crystal & space group & system & theory & remark & surface energy σ [J m-2] \\
\hline
BaPd$_2$Sb$_2$ & P4/nmm, No. 129 & (100) slab, film thickness 7.1 Å & HSE06 & doubtful: it includes the strain energy of another functional's geometry & 0.7 \\
LaScAgGa & F$\bar{4}$3m, No. 216 & (110) slab, film thickness 5.1 Å & PBEsol & - & 0.9 \\
Mo2Zn & P-3m1 & (10-10) surface, 11.5 Å film & PET-MAD-S 1.6 (machine-learned potential) & - & 3.1 \\
PdAl$_4$Si & I4$_1$/amd, No. 141 & (110) slab, film thickness 4.2 Å & r2SCAN & - & 1.2 \\
NbCu$_2$ & P6/mmm, No. 191 & (11$\bar{2}$0) slab, film thickness 4.2 Å & PET-OMAD-S (machine-learned potential) & - & 1.9 \\
CoPdNi$_2$ & I$\bar{4}$m2, No. 119 & (100) slab, film thickness 5.4 Å & rMS-RPBEl & doubtful: it includes the strain energy of another functional's geometry & 2.1 \\
ErFe2B2 & I4/mmm & (100) surface, 7.1 Å film & MACE-MPA-0 (machine-learned potential) & - & 2.2 \\
BaPdAlSi2 & I-4m2 & (100) surface, 4.3 Å film & PBEsol & - & 1.0 \\
BiInS$_3$ & Pnma, No. 62 & (001) slab, film thickness 19.5 Å & r2SCAN & - & 0.1 \\
RhNiZn$_2$ & Fm$\bar{3}$m, No. 225 & (110) slab, film thickness 8.2 Å & vdW-DF3-opt2 & - & 1.8 \\
Pd$_5$Zn & P$\bar{6}$2m, No. 189 & (10$\bar{1}$0) slab, film thickness 12.3 Å & r2SCAN+D3(BJ) & - & 2.3 \\
MgYNi$_2$Si$_2$ & P$\bar{3}$m1, No. 164 & (11$\bar{2}$0) slab, film thickness 4.0 Å & MACE-MPA-0 (machine-learned potential) & - & 1.3 \\